DFT results

- hydroxylated α-quartz SiO<sub>2</sub>(10-10) with 7.6 vicinal silanol groups per nm², C atom (bonded to 3 H and Al; C-Al 1.98 Å; one of 2 alike) of intact adsorbed AlMe3, surface concentration Γ = 0.76 nm⁻²: HSE06 ΔSCF on r2SCAN+rVV10 geometries (remark: not checked against measurements) core-level C 1s binding-energy shift (relative to C bonded to 3 H and Al in gaseous AlMe3) -0.70 eV
- clean monoclinic HfO<sub>2</sub>(-111) slab, C atom (in C3H7O; bonded to H, O and 2 C) of the adsorbed product of the step Ti(OiPr)4 → Ti(OiPr)3* + OiPr*, surface concentration Γ = 0.76 nm⁻²: HSE06 ΔSCF on r2SCAN+rVV10 geometries (remark: not checked against measurements; the product may have lower forms) core-level C 1s binding-energy shift (relative to C bonded to H, O and 2 C in gaseous Ti(OiPr)4) -0.60 eV